According to DFT-r2SCAN, HfGeSi (Cmcm) has a bulk modulus of 129 GPa.
At the r2SCAN+rVV10 level, K2SbAsF10 (P1) shows a bulk modulus of 20 GPa.
At the r2SCAN+rVV10 level, Sc4Bi3Sb (Pm-3m) shows a theoretical Eg of 0.00 eV.
At the DFT-r2SCAN level, Ni2CuSi (P4/mmm) shows a density ρ of 8.01 g/cm3, a decomposition energy (negative if stable) of 101 meV atom⁻¹, a cohesive energy (E_coh) of 4.76 eV/atom and a density of states at the Fermi energy of 0.41 per eV per atom.
At the DFT-r2SCAN level, a (001)-oriented surface of Zr2Ge3 (Pmmn) shows a specific surface energy of 1.07 J/m^2.
At the DFT-r2SCAN level, a (001)-oriented surface of Ta2WPd (P4/nmm) shows a r2SCAN E_ads(H2O, molecular) of -0.46 eV.
At the r2SCAN+rVV10 level, SbS (P21/c) shows a cell volume per atom of 29.0 Å^3/atom.
At the DFT-r2SCAN level, Mg3BeS4 (Pmn21) shows a hole self-trapping energy of 0.13 eV and a hole polaron level above the VBM of 0.96 eV.